{"compound": "Al₃Mo₂V₂(0001) surface", "space_group": "R3̄m", "system": "6.1 Å slab", "method": "DFT (PBEsol)", "surface formation energy [J/m2]": 2.27}
{"compound": "CdMgSSe(112̄0) surface", "space_group": "P3m1", "system": "6.3 Å slab", "method": "HSE12", "calculated minimum vertical band gap [eV]": 3.692}
{"compound": "AgF₂Ni(112̄0) surface", "space_group": "R3̄m", "system": "4.4 Å slab", "method": "DFT (PBEsol)", "surface formation energy [J/m2]": 0.70}
{"compound": "K2LiAgTiS4", "space_group": "P1", "method": "DFT (PBEsol)", "remark": "doubtful: the gap is so narrow that the bands may be crossed or inverted", "calculated electronic band gap [eV]": 0.09}
{"compound": "CrZrTaC3", "space_group": "Imm2", "system": "(010) surface, 8.9 Å film", "method": "rVV10", "remark": "doubtful: it includes the strain energy of another functional's geometry", "surface formation energy [J/m2]": 1.59}
{"compound": "SrTiVO5", "space_group": "C2/c", "system": "neutral Ti-on-V antisite, 32-atom cell, from the pure elements", "method": "HSE06 hybrid DFT", "remark": "doubtful: it includes the strain energy of another functional's geometry", "ΔEf [eV]": -1.79}
{"compound": "AlAs₄Ga₅P₂", "space_group": "P3m1", "system": "neutral V_P defect (site 1 of 2), 36-atom cell, μi = μi(pure element)", "method": "r2SCAN+D3(BJ)-ATM", "ΔEf [eV]": 3.92}
{"compound": "OPoSr₂(100) surface", "space_group": "P4/nmm", "system": "9.6 Å slab", "method": "HISS", "conduction band minimum below the vacuum level [eV]": 2.00}
{"compound": "Hf₂NbSb", "space_group": "P4/mmm", "system": "Ti_Nb defect, 1 in every 8 substituted", "method": "r2SCAN+SOC", "substitution energy E_sub [eV]": 0.13}
{"compound": "chalcopyrite copper indium diselenide", "space_group": "I4̄2d", "system": "Sb_In defect, Sb doping level: 10%", "method": "HSE06 hybrid DFT", "remark": "doubtful: the step to a band edge, which was taken from another method's bands, may not hold here", "calculated widest DOS gap near the Fermi level EF [eV]": 1.108, "calculated E_gap (HOMO-LUMO) [eV]": 1.108, "measured": "undoped CuInSe2 (chalcopyrite, I-42d): band gap = 1.01 eV (300 K)"}
{"compound": "Bi₆S₄Se₂Te₃", "space_group": "Cm", "method": "r2SCAN+D3(BJ)", "mean atomic volume [Å³ per atom]": 29.5}
{"compound": "AlB₈Nb₂Ta", "space_group": "P6/mmm", "system": "S_B defect (site 2 of 2), 1 in every 32 substituted", "method": "v2-sregTM", "average DOS within approximately ±0.4 eV of the Fermi level [states/eV per atom]": 0.290}